First-principles data

Si-I, (S$_{Si}$ + N$_{i}$) complex, charge +1, Cs symmetry, atom: the defect's S, with 3 Si as neighbours
functional: r²SCAN
on-site force constant (stiffest axis, with all other atoms held): 10.0 eV/Å²
on-site force constant (middle axis, with all other atoms held): 9.01 eV/Å²
on-site force constant (softest axis, with all other atoms held): 4.70 eV/Å²

α-quartz SiO$_{2}$, (C$_{O}$ + N$_{O}$) complex, charge 0, C1 symmetry, atom: the defect's C, with 1 N and 2 Si as neighbours
functional: r²SCAN
on-site force constant (stiffest axis, with all other atoms held): 37.2 eV/Å²
on-site force constant (middle axis, with all other atoms held): 29.2 eV/Å²
on-site force constant (softest axis, with all other atoms held): 7.94 eV/Å²

m-HfO$_{2}$, (C$_{O}$ + Y$_{Hf}$) complex, charge +3, at a 3-fold site of O, C1 symmetry, atom: the defect's C, with 2 O, 1 Hf and 1 Y as neighbours
functional: r²SCAN
on-site force constant (stiffest axis, with all other atoms held): 58.2 eV/Å²
on-site force constant (middle axis, with all other atoms held): 45.7 eV/Å²
on-site force constant (softest axis, with all other atoms held): 4.81 eV/Å²